DFT results

formula, system, method, remark, result
O vacancy with 2 N in place of 2 O beside it near the interface of Al2O3 on GaN(0001), "0.8 Å inside the a-Al2O3 layer, measured from interface 1 with the Ga-face (0001) of GaN", DFT (r2SCAN), one site in one model; a metastable level in HSE06; its depth differs with its charge; the same calculation in HSE06 missed its lab check, "trap energy E_T − E_V for the -1/-2 transition, with respect to the GaN valence band 1.99 eV"
near-interface O vacancy complexed with 2 H atoms for SiO2 on the polar faces of GaN, "0.7 Å inside the a-SiO2 layer, measured from interface 1 with the Ga-face (0001) of GaN", hybrid DFT (HSE06), one site in one model; this method missed its lab check, "trap energy E_T − E_V for the +2/0 transition, with respect to the GaN valence band 1.88 eV"
an O vacancy with added H near the interface of HfO2 on GaN(0001), "0.8 Å into the amorphous HfO2 from interface 1, the Ga face, (0001), of GaN against HfO2", hybrid DFT (HSE06), one site in one model; a metastable level; the passivant doesn't stay bonded at the defect; includes a wider rearrangement of the stack; this method missed its lab check, "trap energy E_T − E_V for the +3/+2 transition, with respect to the GaN valence band 1.99 eV; trap energy E_T − E_V for the +2/+1 transition, with respect to the GaN valence band 0.96 eV"
near-interface N vacancy complexed with 2 H atoms for Si3N4 on the polar faces of GaN, "1.5 Å inside the a-Si3N4 layer, measured from interface 1 with the Ga-face (0001) of GaN", HISS, one site in one model; the same calculation in HSE06 missed its lab check, "trap energy E_T − E_V for the +1/-1 transition, with respect to the GaN valence band 3.14 eV"
interface-adjacent H interstitial in the Al2SiO5/GaN(0001) heterostructure, "amorphous Al2SiO5 side of interface 1, 1.8 Å in, GaN Ga face (0001), bonds to 1 O when q = +1, to 1 Si when q = -1", hybrid DFT (HSE06), "one site in one model; one charge is only metastable; the H stays a proton, with its electrons on the stack's own atoms; its depth differs with its charge; this method missed its lab check", "trap energy E_T − E_V for the +1/0 transition, with respect to the GaN valence band 4.60 eV; E_c − E(+1/0), GaN -1.39 eV; Fermi level above the amorphous Al2SiO5 VBM at which charge states +1 and 0 have equal formation energy 5.41 eV; E_C − E_t (+1/0, a-Al2SiO5) 0.31 eV"
an N vacancy near the interface of pseudomorphic Al0.5Ga0.5N on GaN(0001), "6.1 Å into the GaN from interface 2, the N face, (000-1), of GaN against Al0.5Ga0.5N, at a site bonded to 4 Ga", HISS, one site in one model; a metastable level in HSE06; the same calculation in HSE06 missed its lab check, "trap energy E_T − E_V for the +3/+2 transition, with respect to the GaN valence band 0.93 eV; trap energy E_T − E_V for the +2/+1 transition, with respect to the GaN valence band 0.86 eV"
Ga-vacancy defect near the interface of a pseudomorphically strained Al0.25Ga0.75N epilayer on GaN(0001), "1.6 Å into GaN from interface 2, N-face GaN (000-1) / Al0.25Ga0.75N, 4-fold N coordination", DFT (r2SCAN), one site in one model; a metastable level in HSE06; a broken-symmetry spin state; the same calculation in HSE06 missed its lab check, "trap energy E_T − E_V for the +1/0 transition, with respect to the GaN valence band 0.04 eV"